Simulation summary

compound & symmetry & case & method & remark & result \\
\hline
Fe4Co3(0001) & R-3m, No. 166 & 17.0 Å thick layer & DFT (LDA) & - & work function φ 4.3 eV \\
Ca3Au2Zn9 & C2/m, No. 12 & neutral Au on the Ca site (next to 2 Au and 14 Zn), 28-site supercell & HISS & - & density of states within about 0.4 eV of the Fermi energy 0.298 states/eV per atom \\
KRhSe2(11-20) & R3m, No. 160 & 9.6 Å thick layer & DFT (PBEsol) & - & γ_surf 0.7 J m-2 \\
Sn4S2OSe3Te2 & Pm, No. 6 & - & r²SCAN+rVV10 & - & density of states within about 0.4 eV of the Fermi energy 0.213 states/eV per atom \\
Sc2TiO5(001) & Cmcm, No. 63 & 15.0 Å thick layer & hybrid DFT (HSE06) & - & γ_surf 1.2 J m-2 \\
zinc-blende indium(III) nitride & - & substitutional Nb on the In site, site fraction 1/16 & LAK & - & maximum atom-resolved spin moment 0.000 Bohr magnetons \\
Pd6Au5Ag(001) & P2/m, No. 10 & 20.6 Å thick layer & optPBE-vdW & doubtful: it includes the strain energy of another functional's geometry & γ_surf 1.1 J m-2 \\
Ba2PbPdO4 & I4/mmm & - & DFT (r2SCAN) & - & heat of formation -1.9 eV/atom \\